Simulation summary

Sn₈TiCd₈Cu₁₅Te₁₆S₁₆ (101̄) in P1 by r²SCAN+rVV10 => surface energy σ 0.53 J m-2
Si₂₄OSe₄₇ (101̄) in P1 by r²SCAN+rVV10 => surface energy σ 0.12 J m-2